Simulation summary

Within r²SCAN+rVV10, P_i in wurtzite MgTe (P6_3mc, no. 186) is found to have a binding energy of an extra phosphorus atom to the host lattice of -2.49 eV, a V(host + one P atom) − V(host) of 16.8 Å3 and a net spin moment change of the simulation cell after inserting one phosphorus atom of 1 Bohr magnetons.
CrB-type ScSi (Cmcm) was studied in r²SCAN+rVV10, where its magnetization M equals 0.00 μ_B/atom.
Zr5Si2As2 (Cmce, no. 64) was studied in DFT (r2SCAN), where its volume per atom equals 19.1 Å^3/atom.
Within PET-MAD, the (131) face of TaFeB3 (Cmcm, no. 63) is found to have a non-dissociative H2O adsorption energy for structures optimised and evaluated with a machine-learning interatomic potential of -0.93 eV.
Within DFT (r2SCAN), the (121) face of Pr3Pd4Ge4 (Immm, no. 71) (remark: on (121), O next to Pr, H to Ge) is found to have an E_ads(dissociated H2O, adjacent fragments, r2SCAN) of -1.16 eV.
Within DFT (r2SCAN), the (111) surface of NbRh (P2/m) is found to have a workfunction of 4.49 eV.
Rb2Pd(IO3)6 (R-3) was studied in hybrid DFT (HSE06), where its theoretical energy gap equals 3.23 eV.
scheelite-type DyNbO4 was studied in r²SCAN (on a learned potential's structures, which DFT didn't relax again where its forces were small, with any size correction from that potential's own relaxations), where its 3D migration barrier of interstitial H equals 0.397 eV.
Within DFT (PBEsol), Zr3Cu4Ge4 (Immm, no. 71) is found to have a crystal density of 8.03 g/cm^3, an energy above the convex hull of competing phases of 19 meV/atom and a N(E_F) of 0.46 per eV per atom.
Within r²SCAN+rVV10, CuMg2InS4 (Pmn2_1, no. 31) is found to have a weighted surface energy of the Wulff shape of 0.71 J m-2, a proportion of the equilibrium particle surface occupied by the dominant facet type of 36 %, a flatness of the crystal's equilibrium form of 1.07 and a nanoparticle formation energy (size 5 nm) of -0.997 eV/atom.
PtSi7O16 (C2) was studied in DFT (r2SCAN), where its B_0 equals 40 GPa.
Y16TiMo15O48 (P-1, no. 2) was studied in r²SCAN+U, where its formation energy per atom equals -3.00 eV/atom.
The (102) face of MgHgZn2Se4 (I-42m, no. 121) was studied in DFT (r2SCAN) (remark: on (102), next to Hg and Se), where its r2SCAN H2* dissociation barrier equals 1.35 eV, its r2SCAN E_act for surface dissociation of H2 (gas-phase initial state) equals 1.227 eV, its E_ads(dissociated H2, adjacent fragments, r2SCAN) equals 0.45 eV and its transition-state (TS) energy for H2 splitting at the r2SCAN level equals 1.23 eV.
The (111) surface of LuNiO3 (Pnma) was studied in RPBE, where its ΔE_O (RPBE) equals 2.39 eV, its adsorption energy of OOH calculated with the RPBE functional equals 3.65 eV and its E_ads(O) − E_ads(OOH) (RPBE) equals -1.26 eV.
Within BEEF-vdW, Zr2Ge (I4/mcm, no. 140) is found to have a volume per atom of 20.2 Å^3/atom.
stannite CuZn2InS4 (I-42m) was studied in r²SCAN+rVV10, where its crystal density equals 4.51 g/cm^3, its energy above the convex hull of competing phases equals 5 meV/atom and its cohesive energy equals 3.59 eV/atom.